Computed values

Calculations on the reaction TaCp2(NH)* + H* → TaCp(NH)* + CpH* on N-terminated ε-TaN(10-11) with harmonic transition-state theory on r2SCAN+rVV10//rev-vdW-DF2 (remark: the same calculation in rev-vdW-DF2 missed its lab check on barriers; the barrier may be far too high, as the path may not begin at the reactant's lowest pose; the path's real top is probably higher; only an estimate, as no saddle converged) yield a 200 °C forward rate constant per site at unit coverages, log10(k/s⁻¹) of -9.9, a 300 °C forward rate constant per site at unit coverages, log10(k/s⁻¹) of -5.3, a 400 °C forward rate constant per site at unit coverages, log10(k/s⁻¹) of -2.0 and a log10 of the site-normalized backward rate constant in s⁻¹ at unit coverages, 300 °C of -6.0.
With one-shot HSE06 on r2SCAN+rVV10 orbitals and geometries, we obtain for a free-standing (001) film of 6 cation layers cut from polar orthorhombic (Pca21) HfO2 (polar axis c, with 1 HF taken up on each face per 26 Å² cell, faces named by its polarization as cut) (remark: not checked against measurements; the film left that phase as it relaxed, and what it became depends on the search; rough, as the bare film leaves this phase) an E$_{ads}$ per HF on the clean slab (negative if exothermic) of -2.245 eV.
With HSE06-D3(BJ)//r2SCAN+rVV10, we obtain for the reaction O-SiH2(SiH3)* + NH3 → O-SiH2(NH2)* + SiH4 (co-reactant's ligand exchange; following O-H* + Si3H8 → O-SiH2(SiH3)* + SiH4; the grafted Si is bonded to one O of the surface) on α-cristobalite SiO$_2$(101) with a single-silanol density of 4.9 nm⁻² (1.63 nm² cell) a lowest unoccupied energy level of the product slab with respect to vacuum, without any gaseous by-product of -1.42 eV.
Calculations on the reaction Ru(cymene)(tmm)* → Ru(cymene)* + tmm* on Ru(0001) precovered with 1.9 tmm per nm² (1.59 nm² cell, cymene: p-cymene, tmm: trimethylenemethane) with RPBE//rev-vdW-DF2 (remark: the clean surface's value is doubtful; only an estimate, as no saddle converged; it binds differently on the clean surface) yield a ΔΔE_TS (covered − clean, each vs. gas phase) of 1.77 eV.
Calculations on SiH(CH$_3$)$_3$ on Mo(110) with 5.3 preadsorbed Br atoms per nm² (1.12 nm² cell) with optB88-vdW//rev-vdW-DF2 (remark: the same calculation in rev-vdW-DF2 missed its lab check on clean surfaces; the layer rearranges into a higher form than its reference, and a lower one may exist) yield an adsorption energy E$_{ads}$ (negative = bound) of -0.56 eV.
Calculations on gaseous SnH(NH2)3 (name: triamidohydridotin) with binary-encounter-Bethe (BEB) theory on G0W0 levels//ωB97X-D3(BJ) (remark: not checked against measurements) yield a total electron ionization cross section at 70 eV of 12.9 Å², a total electron ionization cross section at 100 eV of 12.5 Å², a total electron ionization cross section at 200 eV of 9.79 Å², a total electron ionization cross section at 500 eV of 5.69 Å² and a total electron ionization cross section at 1000 eV of 3.43 Å².
Calculations on Hf$_{0.5}$Zr$_{0.5}$O$_2$:(Mg,W) in the polar Pca2₁ phase, on 3.12% and 3.12% of cation sites respectively (stress-free, one quasi-random Hf15Zr15MgWO64 cell, uniform polarization reversal with the polar and spacer layers swapping roles) with DFT (PBEsol) (remark: not checked against measurements) yield a reaction energy of polarization switching, E$_{final}$ − E$_{initial}$, without dopant rearrangement of -0.6 meV per formula unit and a ½ΔP on switching, c-axis component of 53.4 μC cm⁻².
With DFT (r2SCAN), we obtain for Ta-segregated Ru(0001)/TaN(0001) coincidence interface, with TaN in the WC prototype and N-terminated (substituting on the most compressed Ru site, one solute atom per 1.01 nm², matched at 16:13 surface cells, rotated by 13.9°, TaN strained by 2.2% and 2.2%) (remark: not checked against measurements; an idealized interface, with no sites tried inside the TaN) a solute segregation energy, referenced to a substitutional site in bulk Ru (negative values favour segregation) of -1.36 eV.
With hybrid DFT (HSE06), we obtain for a Si atom (bonded to 2 O at 1.58 to 1.59 Å and 1 C at 1.79 Å; 1.8 Å from the defect's centre; 0.5 Å into the amorphous SiO2 from the interface) at an O vacancy (charge +2; 2.0 Å into the amorphous SiO2 from the interface) in a stack of SiO2 on 4H-SiC(11-20) (remark: one small model of the interface; atoms move off their sites) a q$_{IAO}$(Si) in the ground state of 1.62 e.
Calculations on a technetium-on-zirconium substitution in monoclinic ZrO$_2$ [P2$_1$/c, No. 14] (charge +2, spin 1/2, about C1 symmetry, nucleus: O with 1 Tc at 1.81 Å and 2 Zr at 2.27 to 2.28 Å, 1.81 Å from the atom with the most spin) with DD-PBE0 on HSE06 geometries yield an isotropic ¹⁷O hyperfine constant A$_{iso}$ of 0.87 MHz, a ¹⁷O anisotropic HFCC A$_{aniso}$ (A∥ = A$_{iso}$ + 2A_aniso) of -12.7 MHz, a quadrupolar coupling constant χ of oxygen-17 of 5.21 MHz and a spin density integrated over the atom's Voronoi cell of 0.034 electrons.
Calculations on the reaction NH3(g) → NH2* + H* (dissociative adsorption; NH2 goes to the Ga atom and H to the N atom) at two bonded surface atoms (bare Ga and bare N) on adsorbate-free GaN(10$\bar{1}$0) at an in-plane lattice strain of −1.5% (1.28 nm² cell) with ωB97M-V//r2SCAN+rVV10 (remark: r2SCAN+rVV10 missed its lab check on barriers) yield a forward reaction barrier from the adsorbed state of 0.97 eV and an apparent barrier referenced to separated reactants of -0.70 eV.
With r2SCAN+rVV10, we obtain for the reaction AsH2* + H* → AsH* + H2(g) (elimination from an adsorbed fragment; the group's H leaves with the other site's H) at the two atoms of one dimer (Ge-AsH2 and Ge-H) on H-terminated Ge(001)-(2×1) except at the reaction site (2.56 nm² cell) (remark: not checked against measurements; the path's product lies well above the lowest) an energy barrier of the reverse surface reaction, from adsorbed products of 0.05 eV.
With r2SCAN on HSE06 geometries, we obtain for Hf on Al's site next to La on Al's site in α-Al2O3 [R-3c] (charge 0, spin 1/2, about C3 symmetry, nucleus: La with 9 O at 2.16 to 2.98 Å, part of the defect, 3.0 Å from the atom with the most spin) (remark: hardly checked against measurements for such a metal; the isotropic part lacks core polarization) an isotropic hyperfine constant a$_{iso}$ of ¹³⁹La of 44.4 MHz and an axial component T of the ¹³⁹La A-tensor (A∥ = a$_{iso}$ + 2T) of 5.87 MHz.
Calculations on Mg on Si's site next to interstitial O in β-Si3N4 [P63/m] (charge -1, spin 1/2, about Cs symmetry, nucleus: O with 1 N at 1.34 Å and 1 Mg at 2.25 Å, part of the defect and with the most spin) with PBEsol on HSE06 geometries yield an isotropic ¹⁷O hyperfine constant A$_{iso}$ of -17.7 MHz, a ¹⁷O anisotropic HFCC A$_{aniso}$ (A∥ = A$_{iso}$ + 2A_aniso) of -81.8 MHz, a quadrupolar coupling constant χ of oxygen-17 of 14.7 MHz and a spin density integrated over the atom's Voronoi cell of 0.486 electrons.
Calculations on CH$_3$OH on Ir(211) with 1.6 preadsorbed MeCp ligands per nm² (1.82 nm² cell) with rev-vdW-DF2 yield a net Bader charge of the adsorbate of 0.04 e, a work-function difference between the surface with and without the adsorbate of -0.17 eV and a wavenumber of the stiffest harmonic adsorbate mode of 3278 cm⁻¹.
Calculations on Ni migration by the vacancy mechanism in TaB2 [P6/mmm] (on Ta's site, paired with a vacancy of Ta) with DFT (r2SCAN) (remark: not checked against measurements; the ideal crystal is unstable in this method) yield a solute–vacancy binding energy (positive = attractive) of 0.00 eV.
Calculations on an ordered monolayer of the alcohol C4H10O (R-OH → RO* + ½ H2, R = butyl) on clean Ni(111) (3.85 molecules per nm², 1 per cell) with r2SCAN+rVV10 on rev-vdW-DF2 geometries (remark: this kind of calculation missed its lab check; such changes were mostly too negative) yield a work function difference (coated minus uncoated) of -1.45 eV.
Calculations on an O atom (neighbours Ga at 1.85 Å (which has 4 O), Ga at 1.86 Å (5 O), Zn at 2.01 Å (5 O)) in gallium zinc oxide (amorphous, 5 Ga per 1 Zn) (defect-free, quenched sample 1, rearranged to a lower form, 1 eV broadening, energy scale calibrated to ZnO's measured peak) with r2SCAN with a full core hole (remark: such values missed their lab check; a learned potential made the glass) yield an O K-edge onset energy (σ = 0.25 Mb) of 532.64 eV, an absorption-weighted mean photon energy ⟨E⟩ at the O K edge from 528 to 548 eV of 538.69 eV, a photon energy of the 1st of 4 absorption maxima at the oxygen K edge of 534.5 eV, an O K-edge NEXAFS peak energy (2nd peak out of 4) of 536.6 eV, an energy of the 3rd of 4 peaks in the O K-edge XAS spectrum of 538.9 eV and a location of the 4th of 4 maxima in the O K-edge absorption cross-section of 543.2 eV.
Calculations on InF$_3$ + Si$_2$Cl$_6$ → In(SiCl$_3$)F$_2$ + SiCl$_3$F (silylation, gas phase) with ωB97M-V//ωB97X-D3(BJ) yield an Eckart tunnelling correction κ for the highest-energy TS at 100 °C of 1, an Eckart tunnelling correction κ for the highest-energy TS at 200 °C of 1, an Eckart tunnelling correction κ for the highest-energy TS at 300 °C of 1 and an Eckart tunnelling correction κ for the highest-energy TS at 400 °C of 1.
With r2SCAN+rVV10, we obtain for one Kr atom in amorphous Al2SiO5 (at one cell's lowest site, centred 2.47 Å from the nearest atom of the undisturbed glass, closest contact Kr to O 2.85 Å, at rest) (remark: a learned potential made the glass; bonds of the glass change; counted from a lower form of the glass) a QTAIM charge of Kr of 0.01 e, a greatest distance moved by any atom of the glass of 0.67 angstrom and a distortion energy of the glass matrix of 0.42 eV.
Calculations on an O atom (bonded to 2 Ga and 1 Zn; 3.15 Å from the defect) at an O vacancy (charge 0; the missing O was bonded to 1 Ga and 2 Zn; nearest metals Zn at 1.3 Å, Ga at 1.6 Å, Zn at 1.7 Å, Zn at 3.4 Å and Ga at 3.5 Å) in gallium zinc oxide (amorphous, 1 Ga per 2 Zn) with HSE06 on r2SCAN geometries (remark: such values missed their lab check; a learned potential made the glass) yield a C_Q (e²qQ/h) of ¹⁷O of 4.89 MHz.
Calculations on monoclinic (P21/c) HfO2 with Be on 3.12% of the cation sites and compensating vacancies on 1.56% of the O sites (clamped to the polar phase's (111) plane at -2% biaxial strain, in its own lowest orientation, one quasi-random Hf31BeO63 cell) with DFT (PBEsol) (remark: not checked against measurements; the monoclinic phase is strongly distorted) yield a relative energy (polar Pca2_1 film = 0) of -18.1 meV per formula unit.
Calculations on Hf(NMe2)4 adsorbed on diamond(111), with one H on each top C atom (coverage 1.14 per nm², intact) with r2SCAN+rVV10 yield a net Bader charge of the adsorbate of -0.03 e and a VL shift upon adsorption of -0.08 eV.
Calculations on a complex of a calcium-on-gallium substitution and a chlorine-on-oxygen substitution in monoclinic Ga$_2$O$_3$ (charge +2, spin 1, on the Ga site with 4 O at a mean 1.84 Å and the O site with 3 Ga at a mean 1.91 Å, about C1 symmetry, nucleus: Ca with 6 O at 2.11 to 2.58 Å and 1 Cl at 2.60 Å, part of the defect, 2.18 Å from the atom with the most spin) with hybrid DFT (HSE06) (remark: the isotropic part lacks core polarization) yield an a$_{iso}$ for calcium-43 of -4.18 MHz and an anisotropic ⁴³Ca hyperfine constant b (A∥ = a + 2b) of -1.54 MHz.
Calculations on the wet-etch step in which aqueous OH⁻ breaks the Si-O bond of the SiO$_2$ cluster model Si(OSiH$_3$)(OH)$_2$-OSiH$_3$ (4 further explicit waters, etchant at 1 mol/L, associative path) with LC-ωPBE-D3(BJ)/SMD//B3LYP-D4 (remark: this method missed its lab check) yield a Gibbs free energy of the reactant complex relative to the separated reactants at 25 °C of -20.5 kJ/mol, a first transition-state free energy with respect to infinitely separated reactants (silicon–oxygen bond formation and hydrogen transfer, 25 °C) of 49.4 kJ/mol, a Gibbs energy of the addition intermediate at 25 °C measured from the isolated reactants of 4.2 kJ/mol, a Gibbs free energy of TS2 (Si–O bond cleavage) relative to the separated reactants at 25 °C of 30.5 kJ/mol and a ΔG of the product complex vs. separated reactants (25 °C) of -10.9 kJ/mol.
With optB88-vdW//rev-vdW-DF2, we obtain for CHCHO(ads) → C$_2$H$_2$(ads) + O(ads) on the Rh(100) surface (remark: not checked against measurements) a reaction energy with each species adsorbed separately of -0.32 eV.
With ωB97M-V//ωB97X-D3(BJ), we obtain for the vapor-phase conversion of PtCl₂(CO) into PtH(PH₂)Cl₂(CO) via PH₃ oxidative addition (remark: this method missed its lab check on transition metals' reaction enthalpies; a species has a lower, rearranged form; the bond is only partly broken in the product) a molar reaction enthalpy Δ$_r$H at T = 298 K of -83.3 kJ/mol, a reaction Gibbs energy Δ$_r$G at 100 °C and 1 bar of -27.4 kJ/mol, a reaction Gibbs energy Δ$_r$G at 200 °C and 1 bar of -12.4 kJ/mol, a reaction Gibbs energy Δ$_r$G at 300 °C and 1 bar of 2.3 kJ/mol and a reaction Gibbs energy Δ$_r$G at 400 °C and 1 bar of 16.9 kJ/mol.
With ωB97M-V//ωB97X-D3(BJ), we obtain for the gas-phase dissociation AlH2(NMe2)⁺ → AlH2 + NMe2⁺ (rearranged) (remark: not checked against measurements) a 0 K dissociation energy of 1.77 eV.
With ωB97M-V/C-PCM//B3LYP-D4, we obtain for the aqueous Si-O bond scission in Si(NH$_2$)$_3$-OSiH$_3$, a silicon oxynitride cluster, by HF in the presence of H$_3$PO$_4$ (3 further explicit waters, etchant at 1 mol/L, its parts already together, associative path) (remark: this method missed its lab check) a Gibbs free energy of the reactant complex relative to the separated reactants at 25 °C of 7.3 kJ/mol, a first transition-state free energy with respect to infinitely separated reactants (silicon–fluorine bond formation and hydrogen transfer, 25 °C) of 18.1 kJ/mol, a ΔG for forming the first intermediate, an adduct, from the separate reactants at 25 °C of -43.9 kJ/mol, a ΔG of TS2 vs. separated reactants (H transfer, 25 °C) of -42.7 kJ/mol, a relative free energy at 25 °C of the adduct formed as the second intermediate, with the sum of the isolated reactants set to zero of -66.7 kJ/mol and a relative free energy ΔG of the adduct INT3 at 25 °C with the separated reactants as reference of -30.0 kJ/mol.
Calculations on the reaction Ge-Ge + H2S → Ge-SH + H-Ge of one molecule with one Ge-Ge bond in a-GeSe (at one 2.59 Å bond picked for a low transition state, with the attacked Ge bonded to 3 Se and 1 Ge, and the leaving Ge to 2 Se and 2 Ge at angles of 95°, 100° and 168° to the bond) with PBE0-D3(BJ) on r2SCAN+rVV10 geometries (remark: barely checked against measurements; a learned potential made the glass; other bonds change too; probably about 0.2 eV too low, to judge by coupled cluster on molecules; a higher saddle may lie on the way) yield a barrier height ΔE‡ relative to the infinitely separated molecule and glass of 0.91 eV and an E$_{act}$ with respect to the molecule's most favorable state next to the bond of 0.96 eV.
With DFT (PBEsol), we obtain for Ga solute at the Σ13 (320)/[001] symmetrical tilt grain boundary of fcc Cu (one solute atom per 0.69 nm²) (remark: only its sign in r2SCAN was checked against measurements) a Δ(2γ_int) per solute atom in the Rice-Wang model, solute in the as-cleaved position (negative = embrittling) of -0.25 eV.
Calculations on interstitial Co in amorphous Y$_2$O$_3$ (charge 0, mean over cells' lowest sites) with DFT (r2SCAN) (remark: this method missed its lab check; a learned potential made the glass) yield a d$_{min}$(Co–X), X = any neighbouring atom of 1.84 angstrom.